DFT results

formula  symmetry  case  functional  remark  result
M-phase (P21/c) ZrO$_{2}$ (110) film with 8 layers of metal ions and vacuum on both sides  -  without adsorbed species  PBEsol on r2SCAN+rVV10 geometries  not checked against measurements  surface energy (mean of both faces) 1.37 J/m²; energy relative to the bulk monoclinic (P21/c) phase 412.7 meV per cation; magnitude of the difference between its faces' vacuum levels 0.00 eV
HF-promoted aqueous Si–Cl hydrolysis in SiH(SiH$_{3}$)$_{2}$–Cl (a model cluster for Si after halogen etching)  -  explicit solvation by 3 further H2O, 1 mol dm⁻³ etchant, by an associative mechanism  PBE0-D3(BJ)/SMD//B3LYP-D4  this method missed its lab check; the change with temperature is unreliable; rough, as its top isn't a saddle  log10 of the Eyring rate per bond in s⁻¹ (80 °C, 1 mol/L of etchant) 5.7
wurtzite AlN with Zn on 4.17% of the cation sites and O on 4.17% of the anion sites  -  stress-free, one quasi-random Al46Zn2N46O2 cell  LDA  the same calculation in r2SCAN+rVV10 missed its lab check  electromechanical coupling kt² 7.8 %
gas-phase dissociative ionization e⁻ + ZnMeBr → ZnBr + CH3⁺ + 2 e⁻  -  -  B2GP-PLYP-D3(BJ)//ωB97X-D3(BJ)  not checked against measurements  thermochemical threshold energy at 0 K 12.84 eV
4H-SiC (P63mc) with N on 6.25% of the C sites (3.0×10²¹ cm⁻³)  -  periodic array of neutral dopants, site beside 4 Si (quasi-cubic), at the undoped r2SCAN lattice, site symmetry 3m, no spin-orbit coupling  TASK on r2SCAN geometries  not checked against measurements; another form is close in energy, and other methods may prefer it  Fermi level above the conduction band edge (undoped host with as many electrons in rigid bands) 0.608 eV; density of states at the Fermi level (undoped host with as many electrons in rigid bands) 1.1e+22 per eV per cm³
the reaction CH2CHCHCH2* → CH2CHCHCH* + H* on Ru(0001)  -  -  harmonic transition-state theory on r2SCAN+rVV10//rev-vdW-DF2  the same calculation in rev-vdW-DF2 missed its lab check on barriers  log10 of the forward rate constant in s⁻¹ (200 °C) 10.2; log10 of the forward rate constant in s⁻¹ (300 °C) 10.7; log10 of the forward rate constant in s⁻¹ (400 °C) 11.1; log10 of the backward rate constant in s⁻¹ (300 °C, per site at unit coverages) 6.9; log10 of the reaction probability per collision from the gas (300 °C) 0.0
β-N$_{4}$Si$_{3}$  P6$_{3}$/m  S dopant on a N site, N site, CN = 3 (Si), d$_{avg}$ = 1.74 Å, M = 1 μB (q = -2), 0 μB (q = -3), metastable at q = -2  HISS + one-dimensional multiphonon theory with HSE06 coupling  it has rearranged away from the named sites; one charge is never the lowest (negative U); the repulsion is overstated; depends on where the coupling is taken; such values missed their lab check badly, and real capture can be far faster  direct multiphonon capture cross-section at 300 K (electron capture at charge -2) 6.9e-19 cm²
AlI$_{3}$* → AlI$_{2}$* + I* on Al/Co-terminated CoAl(110)  -  -  harmonic transition-state theory on optB88-vdW//rev-vdW-DF2  the same calculation in rev-vdW-DF2 missed its lab check on barriers; a bond is so stretched that an adsorbate may be little more than its pieces; it probably has a faster way to split  log10 of the backward rate constant in s⁻¹ (300 °C, per site at unit coverages) 7.2
bare Ir(111)  -  HfCl4 adsorbed, 1.02 nm² cell  r2SCAN+rVV10  -  change in the cell's dipole moment on adsorption (positive if its positive end points outward) 0.01 e Å; change in work function on adsorption -0.03 eV; zero-point correction to the adsorption energy 0.02 eV; harmonic entropy of adsorption (250 °C, 1 bar) -184 J/(mol K)
TaPt2  Cmcm  r2SCAN structure, axes c < b < a  r²SCAN  -  product ρλ of resistivity and mean free path (constant mean free path, along a) 18.8 ×10⁻¹⁶ Ω m²; product ρλ of resistivity and mean free path (constant mean free path, along b) 15.8 ×10⁻¹⁶ Ω m²; product ρλ of resistivity and mean free path (constant mean free path, along c) 13.7 ×10⁻¹⁶ Ω m²; product ρλ of resistivity and mean free path (constant mean free path, from the conductivity's mean over directions) 15.8 ×10⁻¹⁶ Ω m²
Ti on the Sc site at the Σ5 (310)[001] symmetric tilt grain boundary of L1_2 Al$_{3}$Sc  -  solute concentration per unit boundary area: 1.89 nm⁻²  r²SCAN  -  shortest Ti-Al distance 2.77 Å; shortest Ti-Sc distance 3.38 Å; expansion normal to the boundary, relative to the clean one -0.06 Å
a Ge dangling bond (backed by two O and one Ge) near the interface of GeO2 on Ge(001) (model 2)  -  1.1 Å into the amorphous GeO2 from interface 1, total charge 0, reaction: Ge• + H2 → Ge-H + H  RPBE + transition-state theory with a kT/h prefactor  one path at one site in one model; not checked against measurements  log10 of the zero-point-corrected forward rate per second (at 125 °C) -5.4; log10 of the zero-point-corrected forward rate per second (at 400 °C) 2.3
low-density a-InGaZnO$_{4}$ (ρ = 5.53 g/cm³)  -  Zn atom (bonded to 4 O at 1.86 to 2.13 Å), defect-free, melt-quenched sample 5  LAK on r2SCAN geometries  such values missed their lab check; a learned potential made the glass; the sign means little, as η is near 1  quadrupole coupling C_Q of ⁶⁷Zn 27.3 MHz
Pca2₁ Hf$_{0.5}$Zr$_{0.5}$O$_{2}$ with 6.25% Lu on cation sites, compensated by vacancies on 1.56% of O sites  -  (111)-oriented film at +2% biaxial strain, single Hf$_{15}$Zr$_{15}$Lu$_{2}$O$_{63}$ special quasirandom structure  HSE06 on r2SCAN+rVV10 geometries  not checked against measurements  calculated band gap (counting any defect levels) 4.97 eV
gas-phase reaction Al(N(CH3)2)I2 → Al(N(CH3)2)I + I  -  -  CCSD(T)//PBE0-D3(BJ)  not checked against measurements  reaction enthalpy at 298 K 342.7 kJ/mol
MoOCl$_{4}$ on amorphous Si$_{2}$N$_{2}$O with 1.7 NH$_{2}$/nm², 3.4 OH/nm² and 3.4 NH/nm²  -  molecular adsorption, coverage 0.85 nm⁻²  r2SCAN+rVV10  the gap nearly closes, so it's sensitive to the cell and method; one small patch, and a learned potential made the glass; the surface is metastable, as it has a lower form  shortest bond from adsorbate Mo to surface O 2.41 Å; shortest hydrogen bond (N-H···Cl, from the surface's H to the acceptor) 2.48 Å; largest change in Mo-Cl bond length on adsorption 0.063 Å; largest change in Mo-O bond length on adsorption 0.001 Å
elementary step MoO(OH)Cl$_{2}$* + * → MoO$_{2}$Cl$_{2}$* + H* on tetragonal MoSi$_{2}$(112) with Si termination  -  -  harmonic transition-state theory on rev-vdW-DF2  this method missed its lab check on barriers  log10 of the forward rate constant in s⁻¹ (200 °C) 1.1; log10 of the forward rate constant in s⁻¹ (300 °C) 3.2; log10 of the forward rate constant in s⁻¹ (400 °C) 4.7; log10 of the backward rate constant in s⁻¹ (300 °C, per site at unit coverages) 0.3
wurtzite GaN  P6$_{3}$mc  Pd dopant on a Ga site, overall spin moment 3 μB when the defect charge is 0, 2 μB when it is -1  HISS  -  mass-weighted displacement ΔQ between the charge states (0/-1) 1.13 amu^½ Å; largest displacement of an atom between the charge states (0/-1) 0.16 Å
gas-phase ion-pair formation e⁻ + Nb(NtBu)Br → Nb(NtBu)⁺ + Br⁻ + e⁻  -  -  r2SCAN-D4//ωB97X-D3(BJ)  not checked against measurements  thermochemical threshold energy at 0 K 7.27 eV
the gas-phase dissociative electron attachment e⁻ + Pt(OAc)2 → Pt(OAc) + OAc⁻  -  -  r2SCAN-D4//ωB97X-D3(BJ)  not checked against measurements  thermochemical threshold energy at 0 K 1.87 eV
monolayer GaSe-type AlS on a polar monolayer of α-In2Se3  -  2×2 on √3×√3 cells, rotated by 30°, the polar layer strained to fit, the polar layer's dipole away from GaSe-type AlS, which lies on its sixfold side  HSE06 on r2SCAN+rVV10 geometries  not checked against measurements  calculated band gap 1.17 eV
clean Co(0001)  -  surface Co atom (bonded to 9 Co, and to S of the adsorbate; 0.1 Å above the adsorbate-free surface's top heavy atom; one of 2 alike) beside intact adsorbed EtSH, θ = 1.19 nm⁻²  PBEsol ΔSCF on r2SCAN+rVV10 geometries  its lab check passed, but had no case like this; at best metastable, as a reacted form is lower; about the mean of a spin-split line  core-level Co 2p3/2 binding-energy shift (relative to the substrate's own line) -0.11 eV
an adlayer of CHC on Si-terminated Mo5Si3(110)  -  1.01 nm² cell  rev-vdW-DF2  not checked against measurements; the surface itself rearranges; lies above a mixture of thinner and denser layers in rev-vdW-DF2  mean formation energy per adsorbate (6.0 per nm², against CH4(g) and H2(g)) 3.32 eV
amorphous In-Zn-O with In:Zn = 5:1  -  O atom (bonded to 4 In at 2.06 to 2.24 Å), defect-free, melt-quenched sample 2  HSE06 on r2SCAN geometries  such values missed their lab check; a learned potential made the glass  quadrupole coupling C_Q of ¹⁷O 2.27 MHz
the gas-phase dissociation MoFCl → MoF + Cl  -  -  PBE0-D3(BJ)//ωB97X-D3(BJ)  not checked against measurements  bond dissociation energy at 0 K 4.04 eV
monoclinic HfO$_{2}$  P2$_{1}$/c  Ca dopant on a Hf site, overall spin moment 1 μB when the defect charge is -1, 0 μB when it is -2  HSE  one charge is never the lowest (negative U); the host also self-traps holes; such energies were too low in their lab check  vertical photoionization energy (hole release from charge -1) 2.23 eV
clean W(110)  -  C atom (in C6H6N; bonded to H and 2 C, and to W of the surface; C-C 1.43 to 1.46 Å, C-surface W 2.49 Å) of the adsorbed product of the step aniline → NHPh* + H* (aniline dissociates at a bond to H), θ = 0.88 nm⁻²  PBEsol ΔSCF on r2SCAN+rVV10 geometries  not checked against measurements; the product may have lower forms  core-level C 1s binding-energy shift (relative to C bonded to H and 2 C in gaseous aniline, 1.39 and 1.40 Å from its heavy neighbours, after adding the adsorbate-free surface's work function) -0.44 eV
4H-CSi  -  B–O complex (B$_{Si}$–O$_{C}$), 4H polytype, charge 0, spin 1/2, on the hexagonal site of C and the quasi-cubic site of Si, about Cs symmetry, nucleus: C with 4 Si at 1.88 to 1.92 Å, 4.41 Å from the atom with the most spin  r2SCAN on HSE06 geometries  -  net spin on the atom (in its Voronoi cell) 0.016 electrons
bromellite (BeO)  -  As interstitial, most stable configuration on the diffusion path  HSE  a rival form or path lies close; not checked against measurements  lowest principal value of the elastic dipole (positive if it expands the crystal) (charge -1, Fermi level at the valence band top) 29.6 eV; middle principal value of the elastic dipole (positive if it expands the crystal) (charge -1, Fermi level at the valence band top) 44.5 eV; highest principal value of the elastic dipole (positive if it expands the crystal) (charge -1, Fermi level at the valence band top) 46.4 eV
free pair of neutral technetium and hafnium atoms  -  different orbitals for different spins, lowest state found  scalar-relativistic r2SCAN  -  expectation value of S² (0.8 Å apart) 0.76; expectation value of S² (0.9 Å apart) 0.75; expectation value of S² (1 Å apart) 0.75; expectation value of S² (1.1 Å apart) 0.75; expectation value of S² (1.2 Å apart) 0.75; expectation value of S² (1.3 Å apart) 0.75
free pair of neutral beryllium and potassium atoms  -  putative electronic ground state  scalar-relativistic r2SCAN  -  highest occupied orbital energy (0.3 Å apart) -3.10 eV; highest occupied orbital energy (0.35 Å apart) -3.06 eV; highest occupied orbital energy (0.4 Å apart) -3.05 eV; highest occupied orbital energy (0.45 Å apart) -3.09 eV; highest occupied orbital energy (0.5 Å apart) -3.24 eV; highest occupied orbital energy (0.6 Å apart) -3.89 eV
loss of neutral SiH$_{3}$ from gas-phase Sb(SiH$_{3}$)⁻ to give Sb⁻  -  -  ωB97M-V//ωB97X-D3(BJ)  not checked against measurements  dissociation energy at 0 K 2.84 eV